Calculated properties

optB88-vdW//r2SCAN+rVV10 run on bare Ru(0001), (1-ethyl-1,4-cyclohexadiene)(ethylbenzene)ruthenium adsorbed on a full inhibitor layer of 3-hexyne (bound by hexyne → C6H9* + ½ H2; 3.2 per nm²), 1.57 nm² cell (remark: not checked against measurements) finished: adsorption energy for molecular (undissociated) adsorption, negative if favourable = -0.96 eV
HSE06 on r2SCAN geometries run on amorphous Ta2O5 with one added Ru atom, charge -1, Fermi level at mid-gap, mean over cells' lowest sites (remark: not checked against measurements; a learned potential made the glass; charge or spin leaves the guest in some cells) finished: solution energy referenced to the isolated Ru atom = -0.83 eV